Simulation summary

Within HSE03, the point defect V_{Hf}^{0} (next to 6 N) in trigonal CrHfCN in No. 156 (48-atom host supercell) is found to have a net spin moment of the cell of 31.96 μB and a largest spin moment on one atom of 2.639 μB.
Within r2SCAN, a neutral Cu vacancy in KH3Cu2S2O10 in C2/m (36-atom cell) is found to have a net spin moment of the cell of 1 μB and a largest spin moment on one atom of 0.683 μB.
Within LDA, the point defect V_{Br}^{0} (site 1 of 3) in orthorhombic CsGaBr4 in No. 62 (24-atom host supercell) is found to have a net spin moment of the cell of 1 μB and a largest spin moment on one atom of 0.613 μB.
A neutral B vacancy in SrZnB2O5 in C2 (27-atom cell) was studied in TM, where its net spin moment of the cell equals 1 μB and its largest spin moment on one atom equals 0.459 μB.
A neutral Si vacancy in SnGe2SiO8 in P2/m (48-atom cell) was studied in PBEsol (remark: doubtful: the moment doesn't fit the electron count, so bands are partly filled on this k-mesh), where its net spin moment of the cell equals 3.889 μB and its largest spin moment on one atom equals 0.461 μB.
The point defect Li_{Si} in tetragonal Ba3SiO5 in No. 140 (1/4 substitution) was studied in PBEsol, where its net spin moment of the cell equals 3 μB and its largest spin moment on one atom equals 0.428 μB.
Within MS-B86bl, the point defect Te_{Br} in monoclinic CuH6N2Br in No. 15 (16.7% Te-doped) is found to have a net spin moment of the cell of 0.999 μB and a largest spin moment on one atom of 0.242 μB.
Within r2SCAN, Zn substituting for Ga (site 2 of 2) in In2Ga2P3Sb in P1 (1 in 8) (remark: doubtful) is found to have a net spin moment of the cell of 0.451 μB and a largest spin moment on one atom of 0.055 μB.
The point defect Bi_{Mg} in B4 MgSe (1/24 substitution) was studied in TASK, where its net spin moment of the cell equals 0.981 μB and its largest spin moment on one atom equals 0.445 μB.
Within PBEsol+D3(BJ), the point defect In_{Ge} in cubic Ba3GeO5 in No. 215 (1/4 substitution) is found to have a net spin moment of the cell of 0.999 μB and a largest spin moment on one atom of 0.191 μB.
The point defect Hf_{Y} in rhombohedral Y3In3ZrTe8 in No. 166 (1/6 substitution) was studied in r2SCAN+D3(BJ) (remark: doubtful), where its net spin moment of the cell equals 0.038 μB and its largest spin moment on one atom equals 0.022 μB.
A neutral C-on-N antisite in PtNiC6N6 in Fm-3m (28-atom cell) was studied in MGGAC, where its net spin moment of the cell equals 2.998 μB and its largest spin moment on one atom equals 1.732 μB.
As substituting for S (site 1 of 3) in BaLaCuS3 in Pnma (1 in 24) was studied in r2SCAN, where its net spin moment of the cell equals 1 μB and its largest spin moment on one atom equals 0.176 μB.
The point defect N_{O} (next to 2 Ni and 1 Te) in monoclinic NiTeO4 in No. 14 (1/24 substitution) was studied in PBEsol, where its net spin moment of the cell equals 1 μB and its largest spin moment on one atom equals 1.440 μB.
The point defect Li_{i}^{0} in triclinic HfTi2O6 in No. 1 (36-atom host supercell) was studied in r2SCAN, where its net spin moment of the cell equals 1 μB and its largest spin moment on one atom equals 0.328 μB.
The point defect V_{As}^{0} (next to 4 In) in trigonal In3AlP2As2 in No. 156 (32-atom host supercell) was studied in HSE06 (remark: doubtful), where its net spin moment of the cell equals 0.500 μB and its largest spin moment on one atom equals 0.063 μB.
Within PBEsol, Sn substituting for In (site 2 of 2) in ScIn2CrO6 in R3 (1 in 8) is found to have a net spin moment of the cell of 11.07 μB and a largest spin moment on one atom of 2.478 μB.
Within LDA, the point defect Bi_{As} in trigonal CaMn2As2 in No. 164 (1/12 substitution) is found to have a net spin moment of the cell of 0.052 μB and a largest spin moment on one atom of 4.307 μB.
Within DD-PBE0, As substituting for Se (site 2 of 5) in Cd8S3Se5 in P3m1 (1 in 15) (remark: doubtful: the k-mesh, or the interpolation on it, may be too coarse) is found to have a net spin moment of the cell of 0.000 μB and a largest spin moment on one atom of 0.000 μB.
The point defect P_{S} (site 2 of 3) in orthorhombic K3HWOS4 in No. 31 (1/16 substitution) was studied in AM05, where its net spin moment of the cell equals 1 μB and its largest spin moment on one atom equals 0.344 μB.
The point defect V_{Ca}^{0} in trigonal CaMg2S3 in No. 164 (24-atom host supercell) was studied in PBEsol (remark: doubtful: the moment doesn't fit the electron count, so bands are partly filled on this k-mesh), where its net spin moment of the cell equals 1.288 μB and its largest spin moment on one atom equals 0.130 μB.
The point defect Co_{Ti} (12-fold site) in tetragonal Ti5Te4 in No. 87 (6.67% Co-doped) was studied in HSE06, where its net spin moment of the cell equals 4.915 μB and its largest spin moment on one atom equals 1.947 μB.
Within r2SCAN, Ca substituting for V in YVO4 in I41/amd (1 in 6) is found to have a net spin moment of the cell of 3 μB and a largest spin moment on one atom of 0.660 μB.
The point defect P_{Mg} in cubic MgO2 in No. 205 (1/8 substitution) was studied in LAK, where its net spin moment of the cell equals 3 μB and its largest spin moment on one atom equals 0.324 μB.